Computed values

cyclo-C(CC)CHCHCCHCH adsorbed on Ru(10-11); rev-vdW-DF2; closest C(ads)–Ru(surf) contact 2.04 Å; longest C–C bond in the adsorbed species 1.48 Å